{"compound": "O vacancy near the interface of an amorphous HfO2 layer on a WS2 monolayer", "system": "within amorphous HfO2 at 6.1 Å from interface 2, bonded neighbors of site: 3 Hf, EF − EV(monolayer WS2) = 0, vs. molecular O2", "method": "HSE06+D3(BJ)", "remark": "one site in one model; a nearby site is lower; a lower state of another sort isn't counted; not converged with the cell's size; a lower structure may be missing; not checked against measurements", "E_f (q = +2) [eV]": 0.58}
{"compound": "HCOOH(ads) → COOH(ads) + H(ads) on MeCp-covered Rh(211) (1.7 MeCp/nm²)", "system": "1.78 nm² surface supercell", "method": "harmonic transition-state theory on optB88-vdW//rev-vdW-DF2", "remark": "the same calculation in rev-vdW-DF2 missed its lab check on clean surfaces' barriers; the layer has a lower arrangement that the search missed; no saddle, as the path falls straight to the products", "log10 of the rate constant of the forward reaction in s⁻¹ at 200 °C": 11.6, "log10 of the rate constant of the forward reaction in s⁻¹ at 300 °C": 11.7, "log10 of the rate constant of the forward reaction in s⁻¹ at 400 °C": 11.8, "base-10 logarithm of the per-site reverse rate constant in s⁻¹ at 300 °C and unit coverages": 5.4}